Computed values

With HSE06, we obtain for Sc on Hf's site next to Sn on Hf's site in monoclinic HfO2 [P21/c] (remark: the host may rearrange around Sc_Hf(+1)) an association energy (positive if bound) for Fermi level at the host's own trapped hole's level of -0.02 eV.
With PBE0, we obtain for Si on Zr's site next to Ti on Zr's site in monoclinic ZrO2 [P21/c] (remark: some electrons of Si_Zr–Ti_Zr(-3) may be the host's own; some electrons of Si_Zr(-2) may be the host's own) an association energy (positive if bound) for Si_Zr⁻² + Ti_Zr⁻¹ ⇌ (Si_Zr–Ti_Zr)⁻³ of -0.06 eV.